DFT results

| Crystal | Symmetry | Method | Result |
|---|---|---|---|
| Li₈Ga₃ | R-3m, No. 166 | DFT (PBE) | density 2.52 g/cm³; energy above competing phases 10 meV/atom; cohesive energy 2.13 eV/atom; states at Fermi level 0.39 per eV per atom |
| VCr2Si6 | I4/mmm | r2SCAN meta-GGA | density 5.01 g/cm³; cohesive energy 4.71 eV/atom; states at Fermi level 0.287 per eV per atom |
| ordered Hg₀.₅Cd₀.₅Te | P2₁2₁2₁, No. 19 | r2SCAN+rVV10 | density 7.05 g/cm³; cohesive energy 2.07 eV/atom |
| Hf(AsO4)Cl | C2/c | r2SCAN meta-GGA | density 4.88 g/cm³; energy above competing phases 24 meV/atom; cohesive energy 5.39 eV/atom |
| Na₂PdC₂ | P-3m1, No. 164 | r2SCAN meta-GGA | density 3.27 g/cm³; cohesive energy 4.33 eV/atom |
| PdPtZn | Pnma, No. 62 | DFT (PBE) | density 13.67 g/cm³; energy above competing phases 5 meV/atom; cohesive energy 3.87 eV/atom; states at Fermi level 0.50 per eV per atom |
| YNiO₃ | C2/m, No. 12 | r2SCAN+U | density 6.14 g/cm³; states at Fermi level 0.02 per eV per atom |
| LiLa₂AsO₆ | R-3, No. 148 | r2SCAN meta-GGA | density 6.63 g/cm³; energy above competing phases 2 meV/atom; cohesive energy 5.78 eV/atom |